Computed values

When hexagonal YSc (P-6m2) is calculated with SCAN, the atomic volume is 28.9 Å³/atom.
When trigonal Al2PAs (P3m1) is calculated with GGA-PBE, the atomic volume is 22.2 Å³/atom.